{"compound": "InGaAsSb", "space_group": "P3m1", "method": "LDA", "density of states N(E) averaged over approximately E_F ± 0.2 eV [states/eV per atom]": 0.127}
{"compound": "W3Ge2Si4", "space_group": "C2/m", "method": "PBEsol", "density of states N(E) averaged over approximately E_F ± 0.2 eV [states/eV per atom]": 0.159}
{"compound": "TiAl (titanium aluminide)", "space_group": "P3̄m1, trigonal", "system": "(101̄0) slab, slab thickness = 7.7 Å", "method": "PBE", "density of states N(E) averaged over approximately E_F ± 0.2 eV [states/eV per atom]": 1.099}
{"compound": "GePbCSn", "space_group": "R3m, rhombohedral", "method": "PBE+D3(BJ)", "density of states N(E) averaged over approximately E_F ± 0.2 eV [states/eV per atom]": 0.191}
{"compound": "CrMoCN", "space_group": "P-6m2", "system": "(11-20) surface, 5.5 Å film", "method": "PBEsol", "remark": "doubtful", "density of states N(E) averaged over approximately E_F ± 0.2 eV [states/eV per atom]": 0.874}
{"compound": "TiW₂", "space_group": "P3̄m1, trigonal", "system": "(0001) slab, slab thickness = 11.0 Å", "method": "LDA", "density of states N(E) averaged over approximately E_F ± 0.2 eV [states/eV per atom]": 1.131}
{"compound": "Mg₃NiC₄", "space_group": "Immm, orthorhombic", "method": "PBE", "density of states N(E) averaged over approximately E_F ± 0.2 eV [states/eV per atom]": 0.320}
{"compound": "SrPtIn₂", "space_group": "Cmcm, orthorhombic", "system": "(001) slab, slab thickness = 4.0 Å", "method": "PBEsol", "remark": "doubtful", "density of states N(E) averaged over approximately E_F ± 0.2 eV [states/eV per atom]": 1.131}
{"compound": "HfZr", "space_group": "P6̄m2, hexagonal", "system": "(112̄0) slab, slab thickness = 4.8 Å", "method": "PW91", "density of states N(E) averaged over approximately E_F ± 0.2 eV [states/eV per atom]": 1.256}
{"compound": "C54 titanium digermanide", "system": "(010) slab, slab thickness = 10.7 Å", "method": "LDA", "density of states N(E) averaged over approximately E_F ± 0.2 eV [states/eV per atom]": 0.545}
{"compound": "RuNi", "space_group": "R3̄m, rhombohedral", "system": "(112̄0) slab, slab thickness = 6.6 Å", "method": "PBE", "density of states N(E) averaged over approximately E_F ± 0.2 eV [states/eV per atom]": 1.850}
{"compound": "Ni₂In₃", "space_group": "P3̄m1, trigonal", "method": "PBEsol", "density of states N(E) averaged over approximately E_F ± 0.2 eV [states/eV per atom]": 0.333}
{"compound": "YNi₂Si₂", "space_group": "I4/mmm, tetragonal", "system": "(100) slab, slab thickness = 5.9 Å", "method": "PBEsol", "remark": "doubtful", "density of states N(E) averaged over approximately E_F ± 0.2 eV [states/eV per atom]": 0.634}
{"compound": "W₃MoSi₈", "space_group": "Immm, orthorhombic", "system": "(010) slab, slab thickness = 3.9 Å", "method": "PBEsol", "density of states N(E) averaged over approximately E_F ± 0.2 eV [states/eV per atom]": 1.161}
{"compound": "MgLa₆In", "space_group": "Cm, monoclinic", "system": "(010) slab, slab thickness = 9.4 Å", "method": "PBE", "density of states N(E) averaged over approximately E_F ± 0.2 eV [states/eV per atom]": 1.508}
{"compound": "HfPtSi2", "space_group": "Pmc21", "method": "r2SCAN", "density of states N(E) averaged over approximately E_F ± 0.2 eV [states/eV per atom]": 0.457}
{"compound": "Mg3Cd", "space_group": "Pm-3m", "system": "(111) surface, 12.7 Å film", "method": "PBE+D3(BJ)", "density of states N(E) averaged over approximately E_F ± 0.2 eV [states/eV per atom]": 0.465}
{"compound": "Y₂Pd₂Pb", "space_group": "P4/mbm, tetragonal", "system": "(100) slab, slab thickness = 11.6 Å", "method": "LDA", "remark": "doubtful", "density of states N(E) averaged over approximately E_F ± 0.2 eV [states/eV per atom]": 0.532}
{"compound": "TaMoGe2Si2", "space_group": "C2/m", "method": "PBE", "density of states N(E) averaged over approximately E_F ± 0.2 eV [states/eV per atom]": 0.278}
{"compound": "WRuN", "space_group": "P4/nmm, tetragonal", "system": "(100) slab, slab thickness = 7.1 Å", "method": "r2SCAN", "density of states N(E) averaged over approximately E_F ± 0.2 eV [states/eV per atom]": 0.596}
{"compound": "rock salt zirconium monocarbide", "system": "(110) slab, slab thickness = 10.0 Å", "method": "LDA", "density of states N(E) averaged over approximately E_F ± 0.2 eV [states/eV per atom]": 0.339}
{"compound": "Fe₃Co₂Pt", "space_group": "P2/m, monoclinic", "system": "(100) slab, slab thickness = 6.3 Å", "method": "PBE", "density of states N(E) averaged over approximately E_F ± 0.2 eV [states/eV per atom]": 0.638, "spin polarisation in the vicinity of the Fermi level [%]": -56.04, "highest spin magnetic moment among all atomic sites [μB]": 2.979}
{"compound": "khatyrkite (Al₂Cu)", "method": "PBE", "density of states N(E) averaged over approximately E_F ± 0.2 eV [states/eV per atom]": 0.348}
{"compound": "Sr₂Pb₃", "space_group": "P4/mbm, tetragonal", "method": "PBEsol", "density of states N(E) averaged over approximately E_F ± 0.2 eV [states/eV per atom]": 0.582}